| Crystal | Case | Functional | Remark | Result |
|---|---|---|---|---|
| Ir(PF3)4⁻ formation by gas-phase elimination of atomic H from IrH(PF3)4⁻ | - | ωB97M-V//ωB97X-D3(BJ) | not checked against measurements | ΔE_diss(0 K) 0.43 eV |
| a-Si4O5N2 | reaction Si-N + NH3 → Si-NH2 + H-N of one molecule with one Si-N bond, at one 1.76 Å bond picked as typical, with the attacked Si bonded to 3 O and 1 N, and the leaving N to 3 Si at angles of 111° and 119° to the bond, before the molecule comes | r2SCAN+rVV10 | a learned potential made the glass | net Bader charge of the silicon atom under attack 3.22 e; Bader charge of the leaving nitrogen -2.31 e |